{"formula": "ordered RuGe₀.₂₅Si₀.₇₅", "sg": "No. 146", "case": "(0001) biaxial strain, ε∥ = +2%, ε⊥ = 0", "xc": "PET-OMAD-S (machine-learned potential)", "lowest zone-centre optic mode frequency (negative when imaginary) [cm^-1]": 126.8}